Q: What does r²SCAN give for an O atom (bonded to 2 Ga and 1 Zn; 3.47 Å from the defect) at interstitial H (charge -1; as H on metal; nearest metals Zn at 1.6 Å, Ga at 1.8 Å, Zn at 2.4 Å, Ga at 3.0 Å and Zn at 3.1 Å) in amorphous oxide of Ga and Zn in the atomic ratio 1:1 (remark: such values missed their lab check; a learned potential made the glass; usually not the lowest form at this charge)?
A: The C_Q(¹⁷O) is 5.34 MHz and the quadrupolar asymmetry is 0.88.

Q: What does HSE06 on r2SCAN geometries give for a Zn atom (bonded to 4 O; 3.13 Å from the defect) at an O vacancy holding one H (charge +1; as H on metal; the missing O was bonded to 2 In and 2 Zn; nearest metals Zn at 1.9 Å, Zn at 2.2 Å, In at 2.4 Å, In at 2.4 Å and Zn at 3.1 Å) in amorphous In-Zn oxide (In:Zn = 1:3) (remark: such values missed their lab check; a learned potential made the glass)?
A: The ⁶⁷Zn NMR quadrupolar coupling parameter C_Q is -20.2 MHz.